Calculated properties

Within r2SCAN with HSE06 band edges, Mg on In's site in In3AlP4 (space group P-43m) (in the growth that favours it most) is found to have a formation energy with Fermi level in mid gap of 0.40 eV.
Within DFT (r2SCAN), the (010) surface of Ca2Cu5Al5 (space group Pmmm) (ending in CaCu2Al over 2 Al) is found to have a work function of 3.3 eV.
Within DFT (r2SCAN), the dilute limit of Al doping in ruthenium oxide (space group P4₂/mnm) (remark: it replaces Ru; with a chemical potential of -1.38 eV for the replaced atom) is found to have a heat of solution from its element of -5.91 eV.
Within DFT (r2SCAN), SrZn(CO₃)₂(0001) (space group R-3) (top layer half a layer of Zn, then CO₃) is found to have an empty surface states below conduction bottom of 0.25 eV and a tensile surface stress averaged over directions of 0.7 N/m.
Within DFT (r2SCAN), the (101) surface of MgGa2SnN4 (space group I-42m) (ending in half a plane of Mg over N) is found to have an outer atoms move out from slab middle (Mg) of -0.29 Å.
F at an interstitial site paired with a S-for-O substitution in α-quartz silicon dioxide (space group P3₂21) was studied in DFT (r2SCAN), where its transition level above valence band (+1/0) equals 1.34 eV and its transition level above valence band (0/-1) equals 2.87 eV.
Within r2SCAN+rVV10, the (001) surface of dehydroxylated pyrophyllite (Al2Si4O11) (space group P-1) (ending in 2 O over O) is found to have an outer atoms move out from slab middle (O) of 0.01 Å.
Within PBE0, La on Zr's site next to Y on Hf's site in HfZrO4 (space group Pc) (an ordered alloy) is found to have a transition level above valence band (0/-2) of 1.46 eV.
2H-niobium disulphide(0001) (space group P6₃/mmc) (top layer S, then Nb, from the bulk band edges) was studied in hybrid DFT (HSE06), where its ionization potential equals 6.5 eV.
H at an interstitial site paired with a C-for-N substitution in wurtzite aluminum nitride (space group P6₃mc) was studied in PBE0 (remark: C_N–H_i(+4) may not be converged), where its binding energy (positive if they attract) (C_N(+3) + H_i(+1) → C_N–H_i(+4)) equals 0.26 eV.
Cs₂Li₃I₅(010) (space group C2/m) (top layer Cs₂Li₃I₅, then Cs₂Li₃I₅) was studied in r2SCAN+rVV10, where its tensile surface stress averaged over directions equals 0.1 N/m.
A N vacancy in SrCaNF (space group R3m) (in the growth regime where the defect forms most readily) was studied in r2SCAN with HSE06 band edges (remark: further charges may be stable), where its formation energy with Fermi level at valence band top (charge +3) equals -2.40 eV, its formation energy with Fermi level at valence band top (charge +2) equals -2.05 eV, its formation energy with Fermi level at valence band top (charge +1) equals -0.52 eV and its formation energy with Fermi level at valence band top (charge 0) equals 2.32 eV.
BaNi₄O₈(01-15) (space group R-3m) (top layer 2 O, then 2 Ni and, on the other side, top layer 2 O, then BaNi₂) was studied in DFT (r2SCAN), where its mean surface energy equals 0.73 J/m² and its mean tensile surface stress averaged over directions equals 1.4 N/m.
Within hybrid DFT (HSE06), Hf migration by the vacancy mechanism in Ga2O3 (β-phase, on Ga's site, paired with a vacancy of Ga, charge -2) (remark: r2SCAN's barrier changed by -0.35 eV from the smaller supercell to the larger, so it may not be converged in the cell's size; r2SCAN's value in the smaller cell, where this and the later corrections are taken, differs from the larger cell's by 0.35 eV; this method missed its lab check) is found to have a migration barrier (along [0 1 0]) of 2.55 eV.
Within DFT (r2SCAN), Heusler Co₂TiGe(100) (top layer TiGe, then 2 Co and, on the other side, top layer 2 Co, then TiGe) is found to have a mean surface energy of 2.55 J/m² and a mean tensile surface stress averaged over directions of 3.6 N/m.
O vacancy in brannerite-type CdV2O6 (space group C2/m) (site 4i at 0.33 0 0.87, in the growth that favours it most) was studied in r2SCAN with HSE06 band edges (remark: further charges may be stable), where its formation energy with Fermi level in mid gap equals 0.20 eV.